Computed values

Formula & System & Method & Shortest Au–S bond length, q = -2 [angstrom] & Gold displacement from the lattice site in the -2 charge state [angstrom] \\
\hline
rhombohedral molybdenum disulfide & Au replacing Mo (Au_Mo) & r2SCAN+rVV10 & 2.33 & 0.61 \\